{"formula": "trigonal magnesium hexafluorostannate (MgSnF6)", "sg": "No. 149", "xc": "r2SCAN", "electron effective mass [electron masses]": 0.63}
{"formula": "ScInAl2N4", "sg": "R-3m", "xc": "r2SCAN", "electron effective mass [electron masses]": 0.53}
{"formula": "monoclinic Sr2Zr3O8 (strontium zirconium oxide)", "sg": "No. 12", "xc": "mBJ", "electron effective mass [electron masses]": 1.41}
{"formula": "monoclinic BiScKCsS4", "sg": "No. 10", "xc": "r2SCAN", "remark": "doubtful", "electron effective mass [electron masses]": 0.81}
{"formula": "rhombohedral NaH3N3C3O3Cl", "sg": "No. 160", "xc": "PBEsol", "remark": "doubtful", "electron effective mass [electron masses]": 5.69}
{"formula": "AlGa3Te6", "sg": "P1", "xc": "PBEsol", "electron effective mass [electron masses]": 0.18}
{"formula": "orthorhombic InGaAlAs3 (indium gallium aluminum arsenide)", "sg": "No. 20", "xc": "PBEsol", "electron effective mass [electron masses]": 0.04}
{"formula": "triclinic Mg2SiGePSb3", "sg": "No. 1", "xc": "r2SCAN", "electron effective mass [electron masses]": 0.39}
{"formula": "InGaB2N4", "sg": "R3m", "xc": "LDA", "electron effective mass [electron masses]": 0.36}
{"formula": "BaMgTe2", "sg": "R3m", "xc": "MGGAC", "remark": "doubtful", "electron effective mass [electron masses]": 0.66}
{"formula": "rhombohedral cesium hexachloroantimonate (CsSbCl6)", "sg": "No. 148", "xc": "LDA", "electron effective mass [electron masses]": 2.53}
{"formula": "tetragonal Mg2GeSiN4", "sg": "No. 82", "xc": "AK13", "electron effective mass [electron masses]": 0.38}
{"formula": "rhombohedral K3SbTe3", "sg": "No. 160", "xc": "PBEsol", "electron effective mass [electron masses]": 0.55}
{"formula": "trigonal In2B4P3Sb3", "sg": "No. 156", "xc": "HSE06", "electron effective mass [electron masses]": 0.21}
{"formula": "Cs2Sn2Br4ClI", "sg": "Amm2", "xc": "PBEsol", "electron effective mass [electron masses]": 0.12}
{"formula": "monoclinic BeCdSe2 (beryllium cadmium selenide)", "sg": "No. 8", "xc": "PBEsol", "electron effective mass [electron masses]": 0.15}
{"formula": "tetragonal ZnSrGeS4", "sg": "No. 82", "xc": "PBEsol", "electron effective mass [electron masses]": 0.57}
{"formula": "cubic Sr2FeH6 (strontium iron hydride)", "sg": "No. 225", "xc": "LDA", "electron effective mass [electron masses]": 1.06}
{"formula": "tetragonal SnHg2SiP4", "sg": "No. 82", "xc": "PBEsol+D3", "electron effective mass [electron masses]": 0.06}
{"formula": "rhombohedral YMg2SbO6", "sg": "No. 148", "xc": "r2SCAN", "electron effective mass [electron masses]": 0.44}
{"formula": "trigonal SrAlSnH (strontium aluminum tin hydride)", "sg": "No. 156", "xc": "HSE06", "electron effective mass [electron masses]": 0.27}
{"formula": "orthorhombic AlGa2P2As", "sg": "No. 44", "xc": "AM05", "remark": "doubtful", "electron effective mass [electron masses]": 0.37}
{"formula": "monoclinic AsP5", "sg": "No. 8", "xc": "rVV10", "remark": "doubtful: the gap is so narrow that the bands may be inverted", "electron effective mass [electron masses]": 0.38}
{"formula": "triclinic BiMg2AsP2", "sg": "No. 1", "xc": "TPSS", "electron effective mass [electron masses]": 0.17}
{"formula": "CsRbAgSb", "sg": "P21/m", "xc": "SCAN+rVV10", "remark": "doubtful", "electron effective mass [electron masses]": 0.42}
{"formula": "orthorhombic LaIBr2", "sg": "No. 36", "xc": "vdW-DF3-opt2", "electron effective mass [electron masses]": 1.50}
{"formula": "monoclinic HgPbTeSe", "sg": "No. 8", "xc": "r2SCAN", "electron effective mass [electron masses]": 0.51}
{"formula": "rhombohedral ordered Ga0.2Al0.8Sb", "sg": "No. 160", "xc": "r2SCAN", "electron effective mass [electron masses]": 0.10}
{"formula": "rhombohedral RbOsF6 (rubidium osmium fluoride)", "sg": "No. 166", "xc": "r2SCAN+D3(BJ)", "electron effective mass [electron masses]": 5.22}
{"formula": "tetragonal CsKOsO4 (cesium potassium osmium oxide)", "sg": "No. 82", "xc": "HSE06", "electron effective mass [electron masses]": 3.29}
{"formula": "orthorhombic CsRb2LiF4 (cesium rubidium lithium fluoride)", "sg": "No. 44", "xc": "HSE06", "electron effective mass [electron masses]": 0.51}
{"formula": "monoclinic Cu6Tl2SeS3", "sg": "No. 8", "xc": "PBEsol", "remark": "doubtful: the gap is so narrow that the bands may be inverted", "electron effective mass [electron masses]": 0.34}